First-principles data

We ran HSE06 ΔSCF on r²SCAN geometries on a Zn atom (neighbours O at 1.91, 1.97, 1.98 and 2.04 Å; nearest metal Zn at 2.77 Å; 3.56 Å from the defect) at interstitial H (charge +1; as a hydroxyl; nearest metals Ga at 2.5 Å, Zn at 2.6 Å, Zn at 2.7 Å, Ga at 2.8 Å and Zn at 3.0 Å) in amorphous gallium zinc oxide with an atomic Ga:Zn ratio of 1:2 (remark: not checked against measurements; a learned potential made the glass; includes a lasting rearrangement of the glass; without the cell's charged background, about 0.2 eV higher per unit of positive charge) and found that its XPS chemical shift ΔEb of the Zn 2p level relative to its mean in the defect-free film is -0.23 eV.

We ran r²SCAN ΔSCF on a Zn atom (with a share of the trapped electrons; neighbours O at 1.94, 2.08 and 2.11 Å; nearest metal Zn at 2.45 Å; 2.38 Å from the defect) at interstitial H (charge -1; as a hydroxyl; nearest metals Zn at 2.4 Å, Zn at 2.4 Å, Zn at 2.7 Å, Zn at 2.8 Å and Zn at 2.9 Å) in amorphous In-Zn oxide (In:Zn = 1:3) (remark: not checked against measurements; a learned potential made the glass; it may ionize in a larger cell; metals trap two of the electrons, and in HSE06 such forms are almost never as stable as charge +1; includes a lasting rearrangement of the glass; without the cell's charged background, about 0.2 eV higher per unit of positive charge) and found that its XPS chemical shift ΔEb of the Zn 2p level relative to its mean in the defect-free film is -0.13 eV.

When a Zn atom (with a share of the trapped electrons; neighbours O at 1.92 and 2.05 Å; H at 1.81 Å; nearest metal In at 2.54 Å; 1.25 Å from the defect) at an O vacancy with one H 2.5 Å away (charge -1; as H on metal; the missing O was bonded to 1 In and 2 Zn; the metals nearest to the vacant site are Zn at 1.2 Å, In at 1.9 Å, Zn at 2.8 Å, Ga at 3.1 Å and Ga at 3.4 Å) in amorphous InGaZnO₄ with a low mass density of 5.24 g cm⁻³ is calculated with HSE06 ΔSCF on r²SCAN geometries (remark: not checked against measurements; a learned potential made the glass; metals trap two of the electrons, and in HSE06 such forms are almost never as stable as charge +1; without the cell's charged background, about 0.2 eV higher per unit of positive charge), the XPS chemical shift ΔEb of the Zn 2p level relative to its mean in the defect-free film is 0.22 eV.

We ran LAK ΔSCF on r²SCAN geometries on a Zn atom (with a share of the trapped electrons; neighbours O at 1.90, 2.05 and 2.19 Å; nearest metal Zn at 2.41 Å; 4.21 Å from the defect) at interstitial H (charge -1; as a hydroxyl; nearest metals Zn at 2.6 Å, Zn at 2.6 Å, Zn at 2.6 Å, Ga at 2.6 Å and Zn at 2.8 Å) in amorphous In-Ga-Zn oxide (In:Ga:Zn = 1:3:6) (remark: not checked against measurements; a learned potential made the glass; it may ionize in a larger cell; metals trap two of the electrons, and in HSE06 such forms are almost never as stable as charge +1; includes a lasting rearrangement of the glass; without the cell's charged background, about 0.2 eV higher per unit of positive charge) and found that its XPS chemical shift ΔEb of the Zn 2p level relative to its mean in the defect-free film is -0.34 eV.

When a Zn atom (neighbours O at 1.99, 2.04, 2.04, 2.07 and 2.08 Å; nearest metal Ga at 2.94 Å) in amorphous In-Ga-Zn-O (In:Ga:Zn = 1:4:1) (melt-quench model no. 5, without defects) is calculated with r²SCAN ΔSCF (remark: not checked against measurements; a learned potential made the glass), the XPS chemical shift ΔEb of the Zn 2p level relative to its mean in the defect-free film is -0.63 eV.

We ran LAK ΔSCF on r²SCAN geometries on a Zn atom (with a share of the trapped electrons; neighbours O at 2.05, 2.06 and 2.14 Å; nearest metal Zn at 2.42 Å; 3.67 Å from the defect) at interstitial H (charge -1; as a hydroxyl; nearest metals Zn at 2.3 Å, Zn at 2.3 Å, Zn at 2.4 Å, Zn at 2.6 Å and Zn at 2.9 Å) in amorphous gallium zinc oxide with an atomic Ga:Zn ratio of 1:5 (remark: not checked against measurements; a learned potential made the glass; it may ionize in a larger cell; metals trap two of the electrons, and in HSE06 such forms are almost never as stable as charge +1; includes a lasting rearrangement of the glass; without the cell's charged background, about 0.2 eV higher per unit of positive charge) and found that its XPS chemical shift ΔEb of the Zn 2p level relative to its mean in the defect-free film is -0.41 eV.

We ran HSE06 ΔSCF on r²SCAN geometries on a Zn atom (neighbours O at 1.95, 1.96 and 2.00 Å; H at 1.66 Å; nearest metal Zn at 2.76 Å; 1.66 Å from the defect) at an O vacancy holding one H (charge +1; as H on metal; the missing O was bonded to 1 Ga and 3 Zn; nearest metals Zn at 1.8 Å, Zn at 2.0 Å, Zn at 2.3 Å, Ga at 2.9 Å and Zn at 3.4 Å) in amorphous In-Ga-Zn-O (In:Ga:Zn = 2:1:3) (remark: not checked against measurements; a learned potential made the glass; without the cell's charged background, about 0.2 eV higher per unit of positive charge) and found that its XPS chemical shift ΔEb of the Zn 2p level relative to its mean in the defect-free film is -0.21 eV.

When a Zn atom (neighbours O at 1.93, 1.94 and 1.97 Å; H at 1.67 Å; nearest metal Zn at 2.72 Å; 1.67 Å from the defect) at an O vacancy holding two H (charge 0; as two H on metals; the missing O was bonded to 3 In; nearest metals In at 1.9 Å, In at 2.3 Å, In at 2.4 Å, Zn at 3.2 Å and Zn at 3.3 Å) in amorphous indium zinc oxide with an atomic In:Zn ratio of 1:1 is calculated with LAK ΔSCF on r²SCAN geometries (remark: not checked against measurements; a learned potential made the glass; includes a lasting rearrangement of the glass), the XPS chemical shift ΔEb of the Zn 2p level relative to its mean in the defect-free film is -0.27 eV.